First-principles data

r2SCAN gives the (01-12) surface of Ra5Ta4O15 in P-3m1 a surface energy γ of 0.83 J/m2.

r²SCAN+rVV10 gives Dy(CN$_2$)F in No. 63 (remark: 4f levels left out) a computed bandgap energy of 3.27 eV.

AMSET without the carriers' screening of phonons (r²SCAN's bands fitted to HSE06's, with spin-orbit coupling) gives stannite-type Cu$_2$ZnSiTe$_4$ a fraction of hole scattering due to polar phonons in the pure crystal at 600 K of 91 %, an AMSET p-type PF_best/PF_worst at 600 K and the optimal doping for the best axis of 1.0, an AMSET electrical conductivity at 600 K for a hole concentration of 10¹⁹ cm⁻³ of 125 S/cm and an AMSET-calculated mobility at 600 K for a hole concentration of 10¹⁹ cm⁻³ of 78 cm2/V·s.

r2SCAN predicts that NaScSi$_2$O$_6$ in No. 15 has a G of 64 GPa and an elastic modulus (E) of 162 GPa.

r²SCAN+U gives a (100)-oriented surface of K$_3$MoF$_6$ in No. 225 an E$_{vac}$ − E$_{VBM}$ of 3.90 eV.

HSE06 gives K$_2$SO$_3$ in No. 164 a computed minimum direct band gap of 6.61 eV.

Ziman's formula (on r²SCAN's electron-phonon coupling, with PBEsol's spin-orbit correction) predicts that CuTl$_2$P in No. 160 has a phonon-limited TCR at 300 K (r2SCAN, including any SOC correction) of 0.347 % per K.

r2SCAN predicts that Nb5GeB2 in I4/mcm has a compression modulus of 221 GPa.

r²SCAN+DMFT at 600 K, paramagnetic, with an assumed rate for phonons gives beta-pyrochlore CsW$_2$O$_6$ a dc resistivity ρ at T = 600 K (DMFT) of 658 μΩ·cm and a DFT+DMFT thermopower S(600 K) of -84.2 μV/K.

r2SCAN predicts that La4Mg3Al in R-3m has a G of 23 GPa and an elastic modulus (E) of 57 GPa.

r²SCAN+U predicts that AlVO$_4$ in No. 2 has a compression modulus of 122 GPa.

r2SCAN gives the (001) surface of CaZr2Ir2 in I4/mmm a surface energy γ of 1.24 J/m2.

r2SCAN predicts that Ti$_5$Au$_2$C$_3$ in No. 166 has a mass density of 8.47 g cm⁻³, an energy relative to competing phases of 14 meV atom⁻¹, an E$_{coh}$ of 6.11 eV atom⁻¹ and a total DOS at the Fermi energy of 0.69 per eV per atom.

r2SCAN predicts that AgMg$_2$InS$_4$ in No. 8 has a LTC in the direction of easiest heat flow at 300 K from the phonon Boltzmann equation at the r2SCAN level of 2.55 W/(m·K), an average lattice thermal conductivity κ$_L$ at 300 K without isotope scattering (Boltzmann transport equation, r2SCAN) of 1.83 W/(m·K), a four-phonon (4ph) share of scattering among the phonons responsible for heat transport at 300 K from the Peierls–Boltzmann equation in r2SCAN of 27.6 %, a phonon MFP at 50% of cumulative κ$_L$ at 300 K from the Boltzmann transport equation with r2SCAN of 6.7 nm, a κ$_{lat}$ along the a axis at 300 K from the phonon Boltzmann equation in r2SCAN of 1.27 W/(m·K) and a κ$_{ph}$(300 K) parallel to b from the Peierls–Boltzmann equation at the r²SCAN level of 2.55 W/(m·K).

an index that was given by hand gives BiAuO$_2$ in No. 11 (gap: HSE06, wavelength: 633, pitch: 285, height: 316) (remark: with an index that was given by hand) an efficiency η of a metalens zone (λ = 633 nm) of 66 %, a 633 nm refractive index (RI) of the film of 2.60 and an imaginary part of the film's refractive index at 633 nm of 0.00.

r2SCAN predicts that Tc$_8$Rh in No. 139 has a heat of formation of 0.03 eV atom⁻¹.